DFT results

We ran hybrid DFT (HSE06) on the complex formed by substitutional arsenic on the silicon site and an oxygen interstitial (As<sub>Si</sub>–O<sub>i</sub>) in α-quartz silica [#154] (charge 0, spin 1/2, about C1 symmetry, nucleus: O with 1 Si at 1.61 Å and 1 As at 1.75 Å, 2.4 Å from the atom with the most spin) and found that its isotropic hyperfine interaction with the oxygen-17 nucleus is -4.99 MHz, its ¹⁷O anisotropic hfi parameter (A∥ − a)/2 is -6.69 MHz, its electric quadrupole interaction constant eQV_zz/h of O-17 is -7.58 MHz, its EFG asymmetry parameter η is 0.24, its spin-up minus spin-down electron count in the atom's Voronoi cell is 0.030 electrons and its local s-channel spin population (PAW-sphere projection) is 0.001 electrons.
When interstitial O next to interstitial O in monoclinic HfO2 [P21/c] (charge -1, spin 1/2, about C1 symmetry, nucleus: O with 2 O at 2.01 to 2.27 Å and 3 Hf at 2.09 to 2.36 Å, part of the defect and with the most spin) is calculated with r²SCAN on HSE06 geometries (remark: this charge is never the stable one; in a test radical the isotropic part was over 25% off the all-electron value), the isotropic hyperfine interaction with the oxygen-17 nucleus is -86.6 MHz and the ¹⁷O anisotropic hfi parameter (A∥ − a)/2 is -90.0 MHz.
We ran DD-PBE0 on HSE06 geometries on the complex formed by substitutional tungsten on the indium site and a gallium-site vacancy (W<sub>In</sub>–V<sub>Ga</sub>) in monoclinic InGaZnO<sub>4</sub> (IGZO) [#10] (Ga and Zn ordered in rows, charge +2, spin 1, on the In site with 6 O at a mean 2.19 Å, about C1 symmetry, nucleus: O with 2 Zn at 1.96 to 1.97 Å and 1 Ga at 2.16 Å, with the most spin) and found that its isotropic hyperfine interaction with the oxygen-17 nucleus is -24.4 MHz, its ¹⁷O anisotropic hfi parameter (A∥ − a)/2 is -64.7 MHz, its electric quadrupole interaction constant eQV_zz/h of O-17 is -14.6 MHz and its spin-up minus spin-down electron count in the atom's Voronoi cell is 0.888 electrons.
When C on O's site in monoclinic ZrO2 [P21/c] (charge -1, spin 1/2, on the O site with 4 Zr at a mean 2.21 Å, about C1 symmetry, nucleus: O with 4 Zr at 2.14 to 2.32 Å, 2.69 Å from the atom with the most spin) is calculated with PBEsol on HSE06 geometries (remark: this charge is never the stable one), the isotropic hyperfine interaction with the oxygen-17 nucleus is -14.9 MHz, the ¹⁷O anisotropic hfi parameter (A∥ − a)/2 is -6.19 MHz, the electric quadrupole interaction constant eQV_zz/h of O-17 is -0.85 MHz and the spin-up minus spin-down electron count in the atom's Voronoi cell is 0.043 electrons.
When interstitial C in alpha-Al2O3 [R-3c] (charge +1, spin 1/2, about C1 symmetry, nucleus: O with 1 C at 1.37 Å and 3 Al at 1.85 to 2.02 Å, 1.37 Å from the atom with the most spin) is calculated with PBEsol on HSE06 geometries (remark: this charge is never the stable one), the isotropic hyperfine interaction with the oxygen-17 nucleus is -0.36 MHz, the ¹⁷O anisotropic hfi parameter (A∥ − a)/2 is -13.7 MHz, the electric quadrupole interaction constant eQV_zz/h of O-17 is -5.43 MHz and the spin-up minus spin-down electron count in the atom's Voronoi cell is 0.075 electrons.
When a hafnium–oxygen divacancy (V<sub>Hf</sub>–V<sub>O</sub>) in monoclinic ordered Hf<sub>0.5</sub>Zr<sub>0.5</sub>O<sub>2</sub> [#7] (polar orthorhombic phase, Hf and Zr in alternate (001) planes, charge -1, spin 1/2, on the O site with 2 Hf and 1 Zr at a mean 2.11 Å, about C1 symmetry, nucleus: O with 2 Zr at 2.04 to 2.15 Å and 1 Hf at 2.07 Å, 2.72 Å from the atom with the most spin) is calculated with hybrid DFT (HSE06) (remark: this charge is never the stable one), the isotropic hyperfine interaction with the oxygen-17 nucleus is -3.72 MHz, the ¹⁷O anisotropic hfi parameter (A∥ − a)/2 is -2.74 MHz, the electric quadrupole interaction constant eQV_zz/h of O-17 is 2.12 MHz, the EFG asymmetry parameter η is 0.32, the spin-up minus spin-down electron count in the atom's Voronoi cell is 0.014 electrons and the local s-channel spin population (PAW-sphere projection) is 0.001 electrons.
When the complex formed by substitutional copper on the zinc site and a zinc-site vacancy (Cu<sub>Zn</sub>–V<sub>Zn</sub>) in wurtzite zinc oxide [#186] (charge +1, spin 2, about C1 symmetry, nucleus: O with 3 Zn at 2.01 Å, 5.11 Å from the atom with the most spin) is calculated with r²SCAN on HSE06 geometries (remark: the ground state is unsure; sensitive to the k-mesh; in a test radical the isotropic part was over 25% off the all-electron value), the isotropic hyperfine interaction with the oxygen-17 nucleus is -17.4 MHz and the ¹⁷O anisotropic hfi parameter (A∥ − a)/2 is -20.4 MHz.